Calculated properties

When orthorhombic In3P2As (#44) is calculated with PET-OMat-S (machine-learned potential), the E_f is -0.2 eV atom⁻¹.
When tetragonal ZnSnO2 (#129) is calculated with PBE+D3(BJ) (remark: doubtful: the cell is unstable against strain in DFT), the elastic stiffness constant C11 is 101.3 GPa, the elastic stiffness constant C12 is 128.0 GPa, the elastic stiffness constant C13 is 6.59 GPa, the elastic stiffness constant C33 is 43.77 GPa and the elastic stiffness constant C44 is -268.5 GPa.
When Mn2SbBr (P3m1) is calculated with rVV10, the V/N is 25 A^3/atom.
We ran SCAN on zinc-blende Si0.5Ge0.5 (remark: doubtful: it includes the strain energy of another functional's geometry) and found that its E_f is 0.0 eV atom⁻¹.
We ran MACE-MPA-0 (machine-learned potential) on hexagonal TiCrAlC (#187) (P3m1-type order, 0% pairs of dissimilar atoms) and found that its shear sound speed (polycrystalline) is 4.729 km s⁻¹ and its Debye temperature ΘD from the average sound velocity is 673.2 K.
When orthorhombic CoSb2 (#58) is calculated with PBE, the electronic DOS in a window of about ±0.2 eV centered on the Fermi energy is 0.314 states/eV per atom.
We ran PBEsol on trigonal ordered Si0.5Ge0.25Sn0.25 (#156) ((10-10) biaxial strain, ε∥ = +2.4%, ε⊥ = 0) and found that its electronic DOS in a window of about ±0.2 eV centered on the Fermi energy is 0.042 states/eV per atom.
We ran PBE on trigonal Sn6O (#163) (remark: without LO-TO splitting) and found that its highest-frequency Γ mode without LO–TO splitting is 116 cm^-1.